We ran r2SCAN on an O atom (bonded to 1 In and 3 Zn; 2.96 Å from the defect) at an O vacancy (charge 0; the missing O was bonded to 2 In and 2 Zn; nearest metals In at 1.7 Å, Zn at 1.9 Å, Zn at 2.1 Å, In at 2.9 Å and Zn at 3.2 Å) in In-Zn-O in the amorphous phase (In:Zn at. ratio 1:5) (remark: such values missed their lab check; a learned potential made the glass; it may ionize in a larger cell) and found that its electric quadrupole coupling constant C_Q of the O-17 nucleus is -3.28 MHz and its electric-field-gradient (EFG) asymmetry η is 0.71.
We ran LAK on r²SCAN geometries on an O atom (bonded to 2 In and 1 Ga; 3.68 Å from the defect) at interstitial H (charge +1; as a hydroxyl; nearest metals In at 2.7 Å, In at 2.8 Å, Zn at 2.9 Å, Zn at 2.9 Å and Ga at 3.1 Å) in amorphous phase of In-Ga-Zn-O with 1:1:2 cation stoichiometry (remark: such values missed their lab check; a learned potential made the glass) and found that its electric quadrupole coupling constant C_Q of the O-17 nucleus is 4.74 MHz.
When an O atom (bonded to 1 In, 1 Ga and 2 Zn; 3.93 Å from the defect) at interstitial H (charge +1; as a hydroxyl; nearest metals In at 2.5 Å, In at 2.6 Å, Ga at 2.9 Å, In at 3.2 Å and In at 3.5 Å) in amorphous InGaZnO4 of low density (5.53 g/cm³) is calculated with r2SCAN (remark: such values missed their lab check; a learned potential made the glass), the electric quadrupole coupling constant C_Q of the O-17 nucleus is 2.57 MHz and the electric-field-gradient (EFG) asymmetry η is 0.30.
When an O atom (bonded to 2 In and 2 Zn; 3.16 Å from the defect) at an O vacancy holding one H (charge +1; as H on metal; the missing O was bonded to 1 In and 3 Zn; nearest metals Zn at 1.7 Å, Zn at 2.2 Å, In at 2.2 Å, Zn at 2.5 Å and Zn at 3.2 Å) in amorphous In-Zn oxide (In:Zn = 1:3) is calculated with LAK on r²SCAN geometries (remark: such values missed their lab check; a learned potential made the glass), the electric quadrupole coupling constant C_Q of the O-17 nucleus is -1.35 MHz.
When an O atom (bonded to 2 Ga and 1 Zn; to 3 Ga without the defect; 1.82 Å from the defect) at an O vacancy (charge +2; the missing O was bonded to 2 Ga and 1 Zn; nearest metals Zn at 1.8 Å, Ga at 2.1 Å, Ga at 2.6 Å, Zn at 3.0 Å and Ga at 3.3 Å) in Ga-Zn-O in the amorphous phase (Ga:Zn at. ratio 2:1) is calculated with r2SCAN (remark: such values missed their lab check; a learned potential made the glass), the electric quadrupole coupling constant C_Q of the O-17 nucleus is 5.43 MHz and the electric-field-gradient (EFG) asymmetry η is 0.46.
We ran HSE06 on r²SCAN geometries on an O atom (bonded to 1 In and 2 Ga; 3.32 Å from the defect) at interstitial H (charge -1; as H on metal; nearest metals Ga at 1.6 Å, In at 2.5 Å, In at 2.8 Å, In at 3.0 Å and Ga at 3.2 Å) in In-Ga-O in the amorphous phase (In:Ga at. ratio 2:1) (remark: such values missed their lab check; a learned potential made the glass; usually not the lowest form at this charge) and found that its electric quadrupole coupling constant C_Q of the O-17 nucleus is 5.43 MHz.
When an O atom (bonded to 1 In and 1 Ga at 1.81 to 2.07 Å) in amorphous In-Ga oxide (In:Ga = 1:2) (defect-free, quenched sample 4) is calculated with r²SCAN with semicore states (remark: such values missed their lab check; a learned potential made the glass), the electric quadrupole coupling constant C_Q of the O-17 nucleus is -5.85 MHz.
We ran r2SCAN on an O atom (neighbours Ga at 1.92 Å (which has 4 O), Zn at 2.00 Å (4 O), Zn at 2.01 Å (4 O), Zn at 2.15 Å (4 O); 3.04 Å from the defect) at an O vacancy (charge 0; the missing O was bonded to 2 Ga and 1 Zn; nearest metals Ga at 1.7 Å, Zn at 1.9 Å, Ga at 2.9 Å, Ga at 3.0 Å and Ga at 3.6 Å) in Ga-Zn-O in the amorphous phase (Ga:Zn at. ratio 1:1) (remark: such values missed their lab check; a learned potential made the glass; includes a lasting rearrangement of the glass) and found that its electric quadrupole coupling constant C_Q of the O-17 nucleus is 3.05 MHz and its electric-field-gradient (EFG) asymmetry η is 0.78.
When an O atom (bonded to 4 Zn; 2.93 Å from the defect) at an O vacancy with one H 2.9 Å away (charge -1; as H on metal; the missing O was bonded to 1 Ga and 2 Zn; the metals nearest to the vacant site are Ga at 1.5 Å, Zn at 1.7 Å, Zn at 1.8 Å, Zn at 2.7 Å and Ga at 3.3 Å) in amorphous phase of In-Ga-Zn-O with 1:3:6 cation stoichiometry is calculated with r2SCAN (remark: such values missed their lab check; a learned potential made the glass; metals trap two of the electrons, and in HSE06 such forms are almost never as stable as charge +1), the electric quadrupole coupling constant C_Q of the O-17 nucleus is 2.37 MHz and the electric-field-gradient (EFG) asymmetry η is 0.70.
When an O atom (bonded to 3 In and 1 Ga; 2.98 Å from the defect) at interstitial H (charge +1; as a hydroxyl; nearest metals In at 2.4 Å, In at 2.6 Å, In at 2.7 Å, In at 2.8 Å and In at 3.1 Å) in amorphous phase of In-Ga-Zn-O with 10:1:1 cation stoichiometry is calculated with r2SCAN (remark: such values missed their lab check; a learned potential made the glass), the electric quadrupole coupling constant C_Q of the O-17 nucleus is -2.72 MHz and the electric-field-gradient (EFG) asymmetry η is 0.76.
When an O atom (bonded to 2 In and 2 Zn; 3.15 Å from the defect) at an O vacancy (charge +2; the missing O was bonded to 1 Ga and 3 Zn; nearest metals Zn at 2.3 Å, Zn at 2.4 Å, Zn at 2.6 Å, Ga at 3.0 Å and Zn at 3.4 Å) in amorphous phase of In-Ga-Zn-O with 2:1:3 cation stoichiometry is calculated with r2SCAN (remark: such values missed their lab check; a learned potential made the glass), the electric quadrupole coupling constant C_Q of the O-17 nucleus is 4.07 MHz and the electric-field-gradient (EFG) asymmetry η is 0.58.
We ran LAK on r²SCAN geometries on an O atom (bonded to 4 Zn; 3.85 Å from the defect) at interstitial H (charge -1; as a hydroxyl; nearest metals Zn at 2.3 Å, Zn at 2.5 Å, Zn at 2.5 Å, Zn at 2.6 Å and Zn at 2.9 Å) in amorphous In-Ga-Zn oxide (In:Ga:Zn = 1:1:4) (remark: such values missed their lab check; a learned potential made the glass; metals trap two of the electrons, and in HSE06 such forms are almost never as stable as charge +1; includes a lasting rearrangement of the glass) and found that its electric quadrupole coupling constant C_Q of the O-17 nucleus is 2.72 MHz.
We ran r2SCAN on an O atom (bonded to 1 In and 2 Ga; 3.09 Å from the defect) at an O vacancy (charge 0; the missing O was bonded to 2 In and 1 Ga; nearest metals Zn at 1.5 Å, Ga at 1.8 Å, In at 2.2 Å, In at 2.4 Å and In at 3.7 Å) in amorphous phase of In-Ga-Zn-O with 1:2:1 cation stoichiometry (remark: such values missed their lab check; a learned potential made the glass) and found that its electric quadrupole coupling constant C_Q of the O-17 nucleus is 5.80 MHz and its electric-field-gradient (EFG) asymmetry η is 0.65.
When an O atom (bonded to 4 In; 2.98 Å from the defect) at an O vacancy (charge +2; the missing O was bonded to 4 In; nearest metals In at 2.3 Å, In at 2.5 Å, In at 2.5 Å, In at 2.7 Å and In at 3.7 Å) in In2O3 in the amorphous state is calculated with r2SCAN (remark: such values missed their lab check; a learned potential made the glass), the electric quadrupole coupling constant C_Q of the O-17 nucleus is 1.88 MHz and the electric-field-gradient (EFG) asymmetry η is 0.41.
We ran r2SCAN on an O atom (bonded to 2 Ga and 1 Zn; 2.76 Å from the defect) at an O vacancy with one H 2.4 Å away (charge -1; as H on metal; the missing O was bonded to 3 Ga; the metals nearest to the vacant site are Ga at 1.5 Å, Ga at 1.7 Å, Ga at 2.1 Å, Ga at 3.1 Å and Zn at 3.4 Å) in Ga-Zn-O in the amorphous phase (Ga:Zn at. ratio 5:1) (remark: such values missed their lab check; a learned potential made the glass; metals trap two of the electrons) and found that its electric quadrupole coupling constant C_Q of the O-17 nucleus is 4.60 MHz and its electric-field-gradient (EFG) asymmetry η is 0.77.
We ran r²SCAN with semicore states on an O atom (bonded to 4 In at 2.14 to 2.18 Å) in amorphous In-Ga-Zn oxide (In:Ga:Zn = 3:2:1) (defect-free, quenched sample 3) (remark: such values missed their lab check; a learned potential made the glass) and found that its electric quadrupole coupling constant C_Q of the O-17 nucleus is -2.57 MHz.